DFT results

Crystal & Space group & Case & Method & Density [g/cm³] & Mean distance to the nearest neighbour [Å] \\
\hline
ZnSnGe$_{2}$O$_{6}$ & No. 146 & ordered R3 structure with 42% unlike-atom pairs & r2SCAN meta-GGA & 4.914 & 1.923 \\